formula; symmetry; system; measured; method; remark; result
barium hafnium tin oxide (Ba2HfSnO6); Fm-3m; -; -; HSE06 hybrid DFT; -; "calculated minimum direct band gap 5.91 eV; D_calc 7.78 g/cm³; E_compound − E_competing phases -8 meV atom⁻¹"
Cu2ZnGeSe2S2 (010); Pmn21; -; -; r2SCAN meta-GGA; -; E_vac − E_VBM 5.01 eV
aluminum chromium oxide (Al2Cr4O9); P321; -; -; HSE06 hybrid DFT; -; "calculated minimum direct band gap 4.77 eV; D_calc 4.87 g/cm³; E_compound − E_competing phases 10 meV atom⁻¹"
LiCa7Fe8Te8O48; P1; -; -; r2SCAN+U; -; cell volume per atom 12.6 Å3/atom
intermetallic Fe4NiSn4; C2/m; -; -; r2SCAN meta-GGA; -; formation energy per atom 0.15 eV/atom
TaB (tantalum monoboride); Pnma; (102) facet; TaB (Cmcm): work function = 2.9 eV; r2SCAN meta-GGA; -; work function Φ 4.34 eV
TaSbO4F2; P32; -; -; r2SCAN meta-GGA; -; "D_calc 6.02 g/cm³; E_compound − E_competing phases 20 meV atom⁻¹; cohesive energy Ec 5.45 eV/atom"
terbium iridium selenide (TbIrSe3); Cmcm; -; -; HSE06 hybrid DFT; 4f levels left out; "calculated minimum direct band gap 0.73 eV; calculated electronic band gap Eg with SOC included 0.66 eV"
Sr2InSbO6; P21/c; -; -; r2SCAN meta-GGA; -; cell volume per atom 13.4 Å3/atom
calcium aluminum niobium oxide (Ca2AlNbO6); R-3; -; -; r2SCAN meta-GGA; -; "D_calc 4.43 g/cm³; E_compound − E_competing phases 10 meV atom⁻¹; cohesive energy Ec 6.40 eV/atom"
potassium cerium oxide (K2CeO3); C2/m; -; -; r2SCAN meta-GGA; -; "modulus of rigidity (G) 33 GPa; Young's modulus E 84 GPa"
lithium copper sulfide (LiCu3S2); Pn-3m; -; -; r2SCAN meta-GGA; -; "D_calc 5.13 g/cm³; cohesive energy Ec 3.66 eV/atom"
Na2Li2ZnTeO6 (001); Fddd; -; -; r2SCAN meta-GGA; -; surface energy per unit area 0.50 J m-2
sodium gold arsenide (Na2AuAs); Cmcm; -; -; r2SCANh; -; formation energy per atom -0.60 eV/atom
intermetallic HfPd2Zn; I4/mmm; -; -; r2SCAN meta-GGA; -; cell volume per atom 15.8 Å3/atom
calcium niobium germanide (Ca2Nb3Ge4); P21/c; -; -; r2SCAN meta-GGA; -; net magnetization 0.00 μB/atom